DFT results

Q: What does PBEsol give for Au4PtFe in C2/m, no. 12?
A: The volume is 15.9 Å³ per atom.

Q: What does r2SCAN give for the Nb_Mo defect (site 3 of 4) in Mo3Ta in P-1, no. 2 (substituted fraction x = 1/24)?
A: The lattice constant a is 3.191 Å, the lattice constant b is 4.502 Å, the lattice constant c is 9.433 Å, the mean distance from the doped site to its 8 nearest neighbours is 2.774 Å and the change in volume per atom is 0.410 %.

Q: What does r2SCAN give for the (100) surface of GaLaSrO4 in I4mm, no. 107 (5.8 Å slab)?
A: The ionization potential is 4.43 eV.

Q: What does SevenNet-0 (machine-learned potential) give for Ga2La in P6/mmm, no. 191?
A: The elastic constant C44 is 18.13 GPa, the Poisson's ratio (Hill average) is 0.378, the longitudinal speed of sound in a polycrystal is 3.740 km/s, the transverse speed of sound in a polycrystal is 1.657 km/s and the elastic Debye temperature is 192.8 K.

Q: What does HSE03 give for the (001) surface of AgBO2 in C2/c, no. 15 (11.4 Å slab)?
A: The ionization potential is 7.20 eV.

Task: estimate the HISS result for Ga6Hf10C in P-31m, no. 162.
Answer: density of states within about 0.4 eV of the Fermi level 0.484 states/eV per atom

Q: What does PET-OMat-S (machine-learned potential) give for the neutral Vac_Sr defect in Zn2AgAu2Sr in P-3m1, no. 164 (36-atom cell, μi = μi(pure element))?
A: The defect formation energy is 3.00 eV.

Q: What does r2SCAN give for the Sn_In defect in In3Te4 in P-43m, no. 215 (substituted fraction x = 1/12)?
A: The mean distance from the doped site to its 4 nearest neighbours is 3.109 Å and the change in volume per atom is 0.114 %.